First-principles data

1. beta-gallium oxide in C2/m, monoclinic, Vac<sub>O</sub>–Hf<sub>Ga</sub> center, on the Ga site with 6 O neighbours at a mean 2.00 Å and the O site with 4 Ga neighbours at a mean 2.01 Å, net spin 1 μB at charge +2 and 0 μB at charge +1, in a metastable form at charge +2 and +1: HISS (remark: one charge is never the lowest (negative U); the pair isn't bound at some charges; such barriers missed their lab check, and real ones can be far lower) electron capture barrier from Marcus theory (initial charge state +2) 0.20 eV
2. bixbyite indium oxide in Ia-3, cubic, Co<sub>In</sub> defect, on the In site with 6 O neighbours at a mean 2.18 Å, net spin 4 μB at charge 0 and 3 μB at charge -1: HSE06 (remark: the carrier changes its orbital on the way; a real capture probably passes through an excited state; the host also self-traps holes; such barriers missed their lab check, and real ones can be far lower) E<sub>b</sub> (Marcus), hole capture, q = -1 0.41 eV
3. anatase titanium dioxide in I4<sub>1</sub>/amd, tetragonal, Co<sub>Ti</sub> defect, net spin 4 μB at charge -1 and 3 μB at charge -2: DD-r²SCAN (remark: such barriers missed their lab check, and real ones can be far lower) electron capture barrier from Marcus theory (initial charge state -1) 0.10 eV
4. monoclinic HfO2 in P21/c, Y on Hf's site next to interstitial H, net spin 1 μB at charge -1 and 0 μB at charge -2, in a metastable form at charge -2: r2SCAN (remark: one charge is never the lowest (negative U); the pair isn't bound at some charges; one charge would lose its carrier to a band; from an extrapolated curve; such barriers missed their lab check, and real ones can be far lower) electron capture barrier from Marcus theory (initial charge state -1) 0.32 eV
5. C in Fd-3m, S on C's site, net spin 0 μB at charge 0 and 1 μB at charge -1: DD-r²SCAN (remark: a lower electronic state was found; such barriers missed their lab check, and real ones can be far lower) electron capture barrier from Marcus theory (initial charge state 0) 0.00 eV
6. 4H-SiC in P63mc, vacancy of C next to interstitial H, on the hexagonal site of C, net spin 1 μB at charge +2 and 0 μB at charge +1, in a metastable form at charge +1: HISS (remark: one charge is never the lowest (negative U); other motions may carry the capture; such barriers missed their lab check, and real ones can be far lower) electron capture barrier from Marcus theory (initial charge state +2) 1.05 eV
7. diamond cubic Si in Fd-3m, Au on Si's site next to Te on Si's site, net spin 1 μB at charge 0 and 0 μB at charge -1: r2SCAN (remark: from an extrapolated curve; such barriers missed their lab check, and real ones can be far lower) electron capture barrier from Marcus theory (initial charge state 0) 0.01 eV, E<sub>b</sub> (Marcus), hole capture, q = -1 0.72 eV
8. ordered Hf<sub>0.5</sub>Zr<sub>0.5</sub>O<sub>2</sub> in Pc, monoclinic, Zn<sub>Hf</sub> defect, net spin 1 μB at charge -1 and 0 μB at charge -2: HISS (remark: one charge is never the lowest (negative U); the host also self-traps holes; such barriers missed their lab check, and real ones can be far lower) E<sub>b</sub> (Marcus), hole capture, q = -2 0.00 eV